According to HSE06 hybrid DFT, cubic PdYLiSi in F-43m has a theoretical smallest direct gap of 1.177 eV. At the GGA-PBEsol level, Ca2HfVSb4 in P2/m shows a formation energy of -0.54 eV per atom. At the GGA-PBEsol level, rhombohedral Zr3C2 in R-3m (at the lattice parameters of Ta3C2) shows a phonon-limited resistivity at 300 K of 17.7 μΩ cm. At the GGA-PBEsol level, Cd6S5Se in P31m (remark: doubtful) shows a mean electronic relative permittivity of 6.497, a mean lattice thermal conductivity at 300 K of 9.274 W/(m K), a lattice thermal conductivity across the c axis at 300 K of 8.876 W/(m K), a lattice thermal conductivity along the c axis at 300 K of 10.07 W/(m K), a mean lattice thermal conductivity at 300 K with a single isotope of each element of 9.523 W/(m K) and a long-wavelength refractive index (mean over directions) of 2.549. According to GGA-PBEsol, rhombohedral Ta2Mg3O8 in R-3m has a static dielectric constant of 8.1. According to r2SCAN meta-GGA, La5YAu4In2 in I4mm (on the lattice of La5YAu4Ag2) has a mean distance to the nearest neighbour of 3.191 Å and a mean distance from the In site to its 14 nearest neighbours of 3.513 Å. According to r2SCAN meta-GGA, hexagonal ZnAgMg in P-6m2 (remark: without LO-TO splitting) has a highest zone-center phonon of 203 cm⁻¹. At the DFT-LDA level, hexagonal NbTaC2 in P-6m2 shows a formation energy of -0.43 eV per atom. According to rVV10, trigonal Sn2ZrS4Se2 in P3m1 (-1.5% [11-20] uniaxial strain) has a theoretical smallest direct gap of 0.991 eV. At the MACE-MPA-0 (machine-learned potential) level, monoclinic AlGa3PN3 in Pm shows a longitudinal speed of sound in a polycrystal of 6.226 km/s, a transverse speed of sound in a polycrystal of 3.528 km/s and an elastic Debye temperature of 491.8 K. According to optB88-vdW, B19 RhMo in Pmma (+1.5% [100]/[001] shear strain) has a density of states within about 0.2 eV of the Fermi level of 0.820 states/eV per atom, a mean Fermi velocity of 4.852 10⁵ m/s, an energy relative to the unstrained cell of 1.065 meV/atom and a shear stress of 1.632 GPa. At the r2SCAN meta-GGA level, CsRbGeCl4 in I4mm shows a theoretical smallest direct gap of 1.769 eV. At the HSEsol level, lonsdaleite Ge shows a theoretical band gap of 0.35 eV. According to GGA-PBEsol, rhombohedral SnPb6Te7 in R-3m has a lowest optical phonon at the zone centre (negative if imaginary) of 24.70 cm⁻¹, a mean lattice thermal conductivity at 300 K of 1.742 W/(m K), a lattice thermal conductivity across the c axis at 300 K of 1.662 W/(m K), a lattice thermal conductivity along the c axis at 300 K of 1.903 W/(m K) and a mean lattice thermal conductivity at 300 K with a single isotope of each element of 1.748 W/(m K). According to SevenNet-l3i5 (machine-learned potential), AlAsO4 in Cmmm (remark: without LO-TO splitting) has a highest zone-center phonon of 792 cm⁻¹. At the MACE-MPA-0+D3(BJ) (machine-learned potential) level, rhombohedral Sr2TeBr2 in R-3m ([0001] axis strained by +2.25%, remaining dimensions unchanged) shows a lowest optical phonon at the zone centre (negative if imaginary) of 51.79 cm⁻¹.